Computed values

crystal; symmetry; system; functional; result
Ni2PtCo3Fe2; Pmmm; -1% (001) biaxial strain; CHGNet 0.3.0 (machine-learned potential); "energy relative to the unstrained cell 0.479 meV/atom; mean in-plane stress, positive in tension -0.706 GPa"
RhIr; Pmmm; -1.5% uniaxial deformation along [001]; PET-MAD-S 1.6 (machine-learned potential); "energy relative to the unstrained cell 4.678 meV/atom; uniaxial stress, positive in tension -7.247 GPa"